Formula & Symmetry & Theory & Superconducting transition temperature from anisotropic Eliashberg theory with the r2SCAN functional [K] \\
\hline
Ho$_5$S$_4$ & R-3m, rhombohedral & anisotropic Eliashberg theory in r2SCAN & 1.9 \\